Computed values

crystal  symmetry  method  remark  energy of formation [eV/atom]
Co2 In4 Sc5  Pbam  DFT-r2SCAN  -  -0.5
Ag1 Au1 La2 Mg4  Amm2  WC  doubtful: it includes the strain energy of another functional's geometry  -0.4